Task: estimate the MS0 result for a neutral C interstitial in TaPd6Te in P4/mmm (32-atom cell).
Answer: D(E) averaged from about 0.4 eV below to about 0.4 eV above EF 0.489 states/eV per atom

Task: estimate the PET-OMat-S (machine-learned potential) result for silicon incorporated on the carbon sublattice (Si(C)) in C1 K1 in I41/acd (1 in 16).
Answer: substitutional energy 1.47 eV

Task: estimate the r2SCAN+D3(BJ)+SOC result for Au2 In1 Zn2(101) surface in I4/mmm (10.7 Å film).
Answer: computed band gap Eg 0.00 eV

Q: What does MACE-MPA-0 (machine-learned potential) give for a neutral carbon interstitial (C(i)) in B1 Fe1 Ir1 in Fdd2 (24-atom cell, from the pure elements)?
A: The E_form is 1.22 eV.

Q: What does r²SCAN give for neutral antisite indium on the antimony sublattice (In(Sb)) in double perovskite Sr2InSbO6 (40-atom cell, from the pure elements) (remark: doubtful)?
A: The E_form is 4.51 eV.

Q: What does HSE06+D3(BJ) give for S1 Se5 Zr3 in P3m1?
A: The computed largest eigenvalue gap in the neighborhood of the Fermi level is 0.992 eV and the computed occupied-unoccupied gap is 0.992 eV.

Task: estimate the PBEsol result for C3 Cr2 N1 Ti2(11-20) surface in R-3m (5.9 Å film).
Answer: surface formation energy 2.93 J m⁻²

Task: estimate the r²SCAN result for Mo3 Ta2 in P4/mmm.
Answer: D(E) averaged from about 0.2 eV below to about 0.2 eV above EF 0.531 states/eV per atom